DFT results

compound & symmetry & experiment & functional & remark & Debye temperature (elastic) [K] \\
\hline
MgTlBiCl$_{6}$ & P312, no. 149 & - & DFT (PBEsol) & - & 138.7 \\
MgRh$_{2}$Al & P4/mmm, no. 123 & - & r2SCAN meta-GGA & - & 496.4 \\
ZrAgGa$_{2}$ & P4/mmm, no. 123 & - & HSE06 hybrid DFT & - & 342.6 \\
Na$_{2}$TiTeO$_{6}$ & R$\bar{3}$, no. 148 & - & DFT (PBEsol) & - & 605.9 \\
Cs$_{2}$AgTaSe$_{4}$ & Fddd, no. 70 & - & PET-MAD-S 1.6 (machine-learned potential) & - & 129.6 \\
Rh$_{3}$AgGa$_{2}$ & P2/m, no. 10 & - & DFT (PBEsol) & doubtful: it relaxed to a cell whose proportions differ from the given one's by over 8% & 314.8 \\
BaZn2AgGa & I4mm & - & PET-OMAD-S (machine-learned potential) & - & 181.4 \\
Cs2Cd2OSe2 & C2/m & - & DFT (PBEsol) & - & 170.7 \\
NbMo & Amm2, no. 38 & Nb0.5Mo0.5 (alloy, bcc, Im-3m): Debye temperature = 380 K (calorimetric) & DFT (PBEsol) & - & 385.2 \\
strontium carbonate & R3m, no. 160 & - & HSE12s & - & 414.9 \\
K$_{2}$H$_{2}$Te & C2/c, no. 15 & - & PBEsol+SOC & - & 156.7 \\
Ga$_{2}$Al$_{3}$As$_{5}$ & C2, no. 5 & - & PET-OMAD-S (machine-learned potential) & - & 339.8 \\
WAu2Ag & P4/mmm & - & DFT (PBEsol) & - & 229.5 \\
CsRbGe$_{2}$F$_{6}$ & Pm, no. 6 & - & DFT (PBEsol) & - & 162.9 \\
Ti$_{2}$WAl & P4/mmm, no. 123 & - & DFT (PBEsol) & - & 415.0 \\
Ba$_{4}$SrTe$_{5}$ & R$\bar{3}$m, no. 166 & - & DFT (PBEsol) & - & 181.0 \\
MoNi$_{2}$Al & P4/mmm, no. 123 & - & r2SCAN meta-GGA & - & 501.9 \\
PtAl$_{7}$ & P$\bar{1}$, no. 2 & - & DFT (PBEsol) & - & 415.6 \\
TaPt & P4/mmm, no. 123 & - & DFT (PBEsol) & - & 339.9 \\
V$_{5}$Al & Cmmm, no. 65 & - & HSE06 hybrid DFT & - & 494.1 \\
RuPt$_{5}$ & C2/m, no. 12 & - & DFT (PBEsol) & - & 311.3 \\
AgCd$_{2}$AlSe$_{4}$ & I$\bar{4}$2m, no. 121 & - & DFT (PBEsol) & - & 200.0 \\
Al$_{5}$Ge$_{3}$ & P1, no. 1 & - & r2SCAN meta-GGA & doubtful: it relaxed to a cell whose proportions differ from the given one's by over 8% & 348.1 \\
LaScAg$_{2}$F$_{8}$ & I4/mmm, no. 139 & - & SevenNet-0 (machine-learned potential) & - & 262.4 \\